DFT results

Q: What does rev-vdW-DF2 give for Zn substituting for Ga in Ti4GaGeN2 (space group P-6m2) (1 in 4)?
A: The density of states within about 0.4 eV of the Fermi level is 0.501 states/eV per atom.

Task: estimate the HSE06 result for a neutral Au vacancy (site 3 of 4) in PdAu7Ag4 (space group P-1) (24-atom cell).
Answer: density of states within about 0.4 eV of the Fermi level 0.237 states/eV per atom

Q: What does HSE06 give for ordered Ba0.5Sr1.5LaO3 (space group C2)?
A: The density of states within about 0.4 eV of the Fermi level is 0.224 states/eV per atom.

Q: What does r2SCAN-L give for a neutral selenium-site vacancy (site 1 of 3) in PtPdTeSe3 (space group Pc) (24-atom simulation cell)?
A: The density of states within about 0.4 eV of the Fermi level is 0.391 states/eV per atom.

Task: estimate the r2SCAN result for CaPdSn (space group P31m).
Answer: density of states within about 0.4 eV of the Fermi level 0.439 states/eV per atom

Task: estimate the optB88-vdW result for a neutral sulfur-site vacancy in LaYS2 (space group R-3m) (28-atom simulation cell).
Answer: density of states within about 0.4 eV of the Fermi level 0.545 states/eV per atom

Q: What does HSE12 give for ScIrRh6 (space group Fm-3m)?
A: The density of states within about 0.4 eV of the Fermi level is 0.534 states/eV per atom.

Q: What does r2SCAN give for Ni substituting for Ga in B2 CoGa (space group Pm-3m) (1 in 16)?
A: The density of states within about 0.4 eV of the Fermi level is 0.584 states/eV per atom.

Q: What does LDA give for neutral gold on the copper site in LaAuCu4 (space group F-43m) (24-atom simulation cell)?
A: The density of states within about 0.4 eV of the Fermi level is 0.448 states/eV per atom.

Task: estimate the PBEsol result for ZrTiMnRu (space group F-43m).
Answer: density of states within about 0.4 eV of the Fermi level 0.814 states/eV per atom, spin polarisation near the Fermi level -19.22 %, largest spin moment on one atom 0.385 μB, magnetocrystalline anisotropy (positive for an easy axis) 0.000 meV/atom, magnetocrystalline anisotropy per volume (positive for an easy axis) 0.000 MJ/m³ and orbital moment of the most magnetic element 0.010 μB

Task: estimate the HSE06 result for a neutral barium-site vacancy (next to 3 Au) in Ba8Au5Ag (space group I-4) (28-atom simulation cell).
Answer: density of states within about 0.4 eV of the Fermi level 0.620 states/eV per atom

Q: What does HISS give for substitutional cerium on the tantalum site (site 2 of 2) in 6R-tantalum disulphide (1 out of 8)?
A: The density of states within about 0.4 eV of the Fermi level is 0.438 states/eV per atom.